Calculated properties

crystal	space group	theory	result
CsTcF8	P4/nmm	DFT-r2SCAN	formation energy -2.24 eV per atom
tantalum(IV) iodide (TaI4)	P-1	r2SCAN+rVV10	Ta–I nearest-neighbor distance 2.67 Å
Ca3Cu2Zn7	R-3m	DFT-r2SCAN	density of electronic states at εF 0.47 per eV per atom
Ba2SrTeO6	C2/m	r2SCAN shifted to the HSE06 gap	direct absorption onset at α = 1 μm⁻¹ 5.90 eV; computed absorption onset energy minus bandgap 0.62 eV; direct absorption onset at α = 10 μm⁻¹ 6.45 eV; α at 589 nm (direct transitions only) 0.00 per μm; ideal solar cell efficiency for a 0.5 μm thick absorber with direct absorption only 0.0 %